Calculated properties

PBEsol run on B2 RuAl (space group Pm-3m), Cu on Ru's site (remark: not checked against measurements) finished: isotropic principal value of the elastic dipole (positive if it expands the crystal) = -1.0 eV
DD-r2SCAN run on zincblende SiGe, interstitial Fe atom, an ordered alloy, in its lowest form at each charge (remark: not checked against measurements) finished: isotropic principal value of the elastic dipole (positive if it expands the crystal) (charge 0) = 1.3 eV
r2SCAN run on silicon, substitutional Cd atom, in its lowest form at each charge finished: isotropic principal value of the elastic dipole (positive if it expands the crystal) (charge -2, Fermi level at the valence band top) = 5.7 eV
PBEsol run on magnesia, interstitial B atom, in the lowest form on its migration path (remark: not checked against measurements) finished: isotropic principal value of the elastic dipole (positive if it expands the crystal) (charge +3, Fermi level at the valence band top) = 17.7 eV
PBEsol run on B2 nickel monoaluminide (space group #221), substitutional Sn on the Ni site (remark: not checked against measurements) finished: isotropic principal value of the elastic dipole (positive if it expands the crystal) = 16.0 eV